First-principles data

Q: What does DFT-LDA give for Sc3AlO (P6_3/mmc)?
A: The computed energy gap is 0.00 eV.

Q: What does HISS give for Ru4GeSi3 (R3) (external pressure of 2 GPa)?
A: The computed energy gap is 0.95 eV.